Calculated properties

InP (110) surface, otherwise clean, reaction CH3* → CH2* + H* (decomposition of an adsorbed fragment; the group's H moves to a surface P atom that is three or more bonds from its site, and its C atom bonds to a surface In atom that is two bonds from its site) at two bonded surface atoms (In-CH3 and P-H), in-plane supercell area 1.47 nm² by r2SCAN+rVV10 -> Bader charge of the reacting In atom at the transition state 0.98 e, Bader charge of the reacting P atom at the transition state -0.73 e, Bader charge of the reacting C atom at the transition state -0.69 e, Bader charge of the reacting H atom at the transition state 0.11 e